Computed values

HSE06 ΔSCF on r2SCAN+rVV10 geometries predicts that a surface Zn atom (bonded to 4 O; 2.5 Å below the adsorbate-free surface's top heavy atom) beside the adsorbed product of the step O-AlMe2* + H2O → O-AlMe(OH)* + CH4 (earlier: AlMe3 monomer binds at O-H and loses Me as CH4) on amorphous InGaZnO4 with 6.9 OH per nm² (coverage 0.86 per nm²) (remark: its lab check passed, but had no case like this; one small patch, and a learned potential made the glass; the surface is metastable, as it has a lower form; the product may have lower forms) has a core-level Zn 2p3/2 binding-energy shift (relative to the substrate's own line) of 0.14 eV.